formula, symmetry, case, functional, remark, result
freestanding (110)-oriented monoclinic HfO2 (P21/c) thin film with a thickness of 8 cation layers, -, with 3 NH3 taken up on each face per 38 Å² cell, one-shot HSE06 on r2SCAN+rVV10 orbitals and geometries, this method missed its lab check; some molecules are loosely bound and turn easily; sensitive to the arrangement of H; the k-mesh can miss a band edge, mean bulk-based ionization potential (IP) of the top and bottom surfaces 6.22 eV
non-crystalline SiO2, -, "reaction Si-O + H2O → Si-OH + H-O of one molecule with one Si-O bond, at one 1.63 Å bond picked for a low transition state, with the attacked Si bonded to 4 O, and the leaving O to 2 Si at an angle of 117° to the bond", rev-vdW-DF2 on r2SCAN+rVV10 geometries, the same calculation in r2SCAN+rVV10 missed its lab check on reaction energies; a learned potential made the glass; the attacked bond doesn't fully break, "reaction energy ΔE referenced to the isolated molecule and the bare glass, negative if favorable -0.15 eV"
low-density a-InGaZnO4 model with ρ = 5.24 g·cm⁻³, -, "Zn atom (bonded to 5 O at 2.00 to 2.27 Å) (the higher in coupling of 2 such), defect-free, quenched sample 6", r2SCAN with semicore states, such values missed their lab check; a learned potential made the glass, ⁶⁷Zn C_Q 29.6 MHz
β-SiC, -, "Ge incorporated on the C sublattice, neutral, 1e20 defects/cm³", HSE06 (partly with r2SCAN force constants) + T-matrix and Boltzmann transport, the same calculation in r2SCAN missed its lab check, mean phonon-defect scattering rate τ⁻¹ at 2 THz from the force-constant perturbation V_K alone 0.066 ns⁻¹; mean phonon-defect scattering rate τ⁻¹ at 3 THz from the force-constant perturbation V_K alone 0.37 ns⁻¹; mean phonon-defect scattering rate τ⁻¹ at 4 THz from the force-constant perturbation V_K alone 1.4 ns⁻¹; mean phonon-defect scattering rate τ⁻¹ at 6 THz from the force-constant perturbation V_K alone 13 ns⁻¹; mean phonon-defect scattering rate τ⁻¹ at 8 THz from the force-constant perturbation V_K alone 120 ns⁻¹; mean phonon-defect scattering rate τ⁻¹ at 12 THz from the force-constant perturbation V_K alone 76 ns⁻¹
the reaction Ni(CH3C(CH2)CH3)(tmeda)Cl* → Ni(tmeda)Cl* + CH3C(CH2)CH3* on Al/Ni-terminated NiAl(110), -, tmeda: tetramethylethylenediamine, optB88-vdW//rev-vdW-DF2, this method puts whole depositions too far uphill, "energy change of the surface reaction, each species adsorbed on its own -1.04 eV"
reaction MoCp2Cl2* + SiH3* → MoCp2Cl* + SiH3Cl* on Mo(110), -, -, r2SCAN+rVV10//rev-vdW-DF2, "the same calculation in rev-vdW-DF2 missed its lab check; the barrier may be far too high, as the path may not begin at the reactant's lowest pose; only an estimate, as no saddle converged", activation energy E_a (reference: reactants adsorbed separately) 1.79 eV
second transition state in the aqueous cleavage of the B-N bond of B(NH2)(OH)-NHB(NH2)2 (a cluster model of boron nitride) by HF2⁻, -, "3 further explicit waters, etchant at 1 mol/L, associative path; at this point: H transfer", ωB97M-V/SMD//B3LYP-D4, -, B-N Wiberg bond order (bond to the leaving group) 0.71; intrinsic atomic orbital (IAO) charge on the B center 0.90 e; IAO charge on the leaving N -0.81 e
Ni2ZrAl, No. 225, r2SCAN structure, r2SCAN + Boltzmann transport with a constant mean free path, "this method missed its lab check; the lattice has imaginary phonons at 295 K in one or more functionals; the bands' parts of the mean Hall coefficient nearly cancel, so unequal scattering could change even its sign", apparent carrier density 1/(e·abs(⟨R_H⟩)) at 295 K 106 ×10²² cm⁻³; Hall mobility at 295 K divided by the mean free path in nm 0.0619 cm²/Vs
bare Ru(0001), -, "reaction Hf(NMe2)4 → C8H23HfN4* + H* (by C-H scission; Hf(NMe2)4 = tetrakis(dimethylamido)hafnium) at a full inhibitor layer of pyridine (bound by pyridine → pyridine*; 2.5 per nm²), 1.57 nm² cell, gas at 10 Pa", transition-state theory on optB88-vdW//r2SCAN+rVV10, "not checked against measurements; an unconfirmed saddle; the inhibitors move aside, over an unknown barrier; with estimated vibrations", "Arrhenius activation energy of the surface reaction starting from the adsorbed state at 250 °C 0.78 eV; log10[k(250 °C)/s⁻¹] for the adsorbed precursor state reacting 1.1; lg(k_rev/s⁻¹), T = 250 °C 10.8; log10 γ (γ = reaction probability per collision) at 250 °C -8.9"
Si, -, "substitutional Al dopant complexed with a substitutional Ga dopant, in its lowest form at each charge", r²SCAN, the pair may not be bound, "relaxation volume ΔV_rel of the -2 charge state, Fermi energy at the valence band edge 7.8 Å^3; relaxation volume ΔV_rel of the -2 charge state, Fermi energy at the conduction band edge 13.5 Å^3; biaxial strain coefficient of the formation energy ((001) plane, tensile strain positive) in charge state -2, Fermi energy at the valence-band maximum -60 meV/%; minimum ∂E_form/∂ε over orientations, uniaxial tension along [110] with lateral relaxation, charge state -2, Fermi level at E_v -29 meV/%; formation energy change per unit tensile strain under [110] uniaxial stress, highest value over orientations, q = -2, E_F at the valence band maximum -27 meV/%"
"Si0.5Ge0.5(100)-(2×1), with one H on each dimer atom", -, "O atom (in C5H3F6O2; bonded to H and C; donating an H bond to O) of reacted hexafluoroacetylacetone (enol) (turned into C5H3F6O2 (with H from the slab, on Si)), coverage 0.82 per nm²", HSE06 ΔSCF on r2SCAN+rVV10 geometries, "its lab check passed, but had no case like this; one random arrangement of the alloy; other products may be lower", "O 1s core-level binding energy (CLBE, from the surface's pre-adsorption vacuum level, aligned to one measured peak) 538.11 eV"
Ge(100)-(2×1):H with one H per dimer atom, -, "reaction Ge-H* + SiH3Me → Ge-SiH2Me* + H2 (SiH3Me = methylsilane), 1.28 nm² cell, gas at 10 Pa", transition-state theory on ωB97M-V//r2SCAN+rVV10, r2SCAN+rVV10 missed its lab check on sticking probabilities; other bonds change too, "base-10 logarithm of the per-site net rate in s⁻¹ at 150 °C, assuming no competing reactions -21.0; base-10 logarithm of the per-site net rate in s⁻¹ at 250 °C, assuming no competing reactions -16.8; base-10 logarithm of the per-site net rate in s⁻¹ at 350 °C, assuming no competing reactions -13.9; base-10 logarithm of the per-site net rate in s⁻¹ at 450 °C, assuming no competing reactions -11.8"
beta-Si3N4, -, "Se incorporated on the N sublattice, charge -3, on the N site with 3 Si at 1.73 to 1.74 Å, atom: Se with 5 Si at 2.30 to 2.90 Å and 6 N at 2.67 to 2.93 Å, part of the defect", PBEsol ΔSCF on r2SCAN geometries, "such values missed their lab check, which had only other elements", Se 3d core-level binding energy shift relative to substitutional Se on the N site in charge state +1 -4.44 eV
pseudomorphic Ni on Rh(111), -, 2 monolayers, r2SCAN+rVV10, the slab's magnetism may be an artefact, "surface work function 4.43 eV; shortest distance between the first layer and substrate Rh atoms 2.56 angstrom; first-layer Bader charge per atom 0.18 e; magnitude of the Hirshfeld spin population N↑ − N↓ per atom in the top layer 0.89 μB; d-band centre of the outermost atomic layer, referenced to the Fermi energy -1.63 eV"
substoichiometric polar Pca2_1 HfO2 with uncompensated oxygen vacancies occupying 3.12% of the O sublattice, -, "stress-free, Hf32O62 cell", LDA, not checked against measurements, "Hill average of the bulk modulus, K_H 227 GPa; arithmetic mean of the Voigt and Reuss shear moduli 117 GPa"
[VOCl2(H2O)3]+ (solvent: water), -, "octahedral, singlet", B3LYP-D4/C-PCM with 12 explicit outer waters, -, V–Cl bond length (avg.) 2.269 angstrom; ⟨r(V–O_oxo)⟩ 1.565 angstrom; average V–O distance to the coordinated water molecules 2.056 angstrom; number of hydrogen bonds donated to outer-sphere water molecules 6; number of hydrogen bonds donated to the solute by outer-shell water molecules 1